Simulation summary

## PtAlO4 (space group P-421m)
PBEsol results
average DOS within approximately ±0.4 eV of the Fermi level: 0.448 states/eV per atom
energy relative to the I41md ordering: 4.264 meV per atom

## MnFe3Ni8 (space group Fmmm), +1.5% shear strain between [001] and [010]
EV93 results
average DOS within approximately ±0.4 eV of the Fermi level: 0.862 states/eV per atom
spin polarisation in the vicinity of the Fermi level: -45.13 %
maximum local spin moment: 3.132 μ_B

## TaWFe2Co8 (space group P-4m2)
r²SCAN results
average DOS within approximately ±0.4 eV of the Fermi level: 1.073 states/eV per atom
spin polarisation in the vicinity of the Fermi level: -51.52 %
maximum local spin moment: 2.969 μ_B

## Ag5Te2Se (space group C2/c)
LDA results
remark: doubtful: the average over energy may be far from the value at the Fermi level itself, and can even change the other way
average DOS within approximately ±0.4 eV of the Fermi level: 0.368 states/eV per atom

## Zr8Au2GaPd (space group P422)
PBEsol results
average DOS within approximately ±0.4 eV of the Fermi level: 1.224 states/eV per atom

## Ge3Sc2Se3Te3 (space group R3m)
rev-vdW-DF2 results
average DOS within approximately ±0.4 eV of the Fermi level: 0.241 states/eV per atom

## WCo3 (space group R-3m), on the lattice of NbCo3
r²SCAN results
average DOS within approximately ±0.4 eV of the Fermi level: 0.614 states/eV per atom
spin polarisation in the vicinity of the Fermi level: -8.25 %
maximum local spin moment: 0.916 μ_B

## Co6Pt2SiGe3 (space group P3m1)
LDA results
average DOS within approximately ±0.4 eV of the Fermi level: 0.939 states/eV per atom
maximum local spin moment: 0.002 μ_B